gaseous Mo(SiMe3)F5, name: pentafluoro(trimethylsilyl)molybdenum | ωB97M-V without VV10//ωB97X-D3(BJ) | molecular dipole moment 4.51 D
gaseous Ni(CH2CHCH2)(CH3O) | ωB97X-D3(BJ) | molecular dipole moment 2.81 D
single gas-phase pair of neutral Hg and Tl atoms, for the lowest state found, signed by the polarity of the thallium end | scalar-relativistic r2SCAN | electric dipole moment at an internuclear distance of 1.6 Å 0.17 D | electric dipole moment at an internuclear distance of 1.8 Å 0.11 D | electric dipole moment at an internuclear distance of 2 Å 0.09 D | electric dipole moment at an internuclear distance of 2.2 Å 0.10 D | electric dipole moment at an internuclear distance of 2.4 Å 0.12 D | electric dipole moment at an internuclear distance of 2.6 Å 0.13 D
gaseous Si(iPr)F3 | PBE0-D3(BJ) | μ 2.62 D | HOMO eigenvalue -9.04 eV | calculated E_gap (HOMO-LUMO) 8.74 eV | E_ZPE 271.7 kJ/mol | standard molar entropy S°_m(298 K) 379 J/(mol K) | harmonic wavenumber of the strongest infrared band 962 1/cm
single gas-phase pair of neutral Mn and Ta atoms, for the lowest state found, signed by the polarity of the tantalum end | scalar-relativistic r2SCAN | electric dipole moment at an internuclear distance of 1.3 Å -0.55 D | electric dipole moment at an internuclear distance of 1.4 Å -0.74 D | electric dipole moment at an internuclear distance of 1.5 Å -0.95 D | electric dipole moment at an internuclear distance of 1.6 Å -0.90 D | electric dipole moment at an internuclear distance of 1.8 Å -0.14 D | electric dipole moment at an internuclear distance of 2 Å 0.23 D
gaseous HfF4(OMe2) | PBE0-D3(BJ) | μ 5.44 D | HOMO eigenvalue -9.30 eV | calculated E_gap (HOMO-LUMO) 8.80 eV | E_ZPE 237.3 kJ/mol | standard molar entropy S°_m(298 K) 451 J/(mol K) | harmonic wavenumber of the strongest infrared band 624 1/cm
gaseous GeH3Et, name: ethylgermane | ωB97M-V without VV10//ωB97X-D3(BJ) | molecular dipole moment 0.83 D
gaseous SiFI3, name: fluorotriiodosilane | ωB97M-V without VV10//ωB97X-D3(BJ) | molecular dipole moment 0.91 D